First-principles data

Calculations on an N atom (bonded to 2 C and Ti; one of 3 alike) of intact adsorbed Ti(NMe2)4 on amorphous Si3N4 surface with 4.3 NH2 and 4.3 NH groups per nm² (adsorbed at an areal density of 0.86/nm²) with r²SCAN ΔSCF on r²SCAN+rVV10 geometries (remark: its lab check passed, but had no case like this; one small patch, and a learned potential made the glass; the surface is metastable, as it has a lower form; partly dissociated, with a bond stretched by over 18%; a bond of the surface opens) yield a N 1s BE (vs. E_vac of the adsorbate-free surface, one-point calibration to experiment) of 402.38 eV, a ΔE_B(N 1s) relative to the substrate line of 1.36 eV, a N 1s initial-state shift vs. the substrate line of 1.38 eV and a N 1s core-level shift from the substrate line (final-state part only) of -0.02 eV.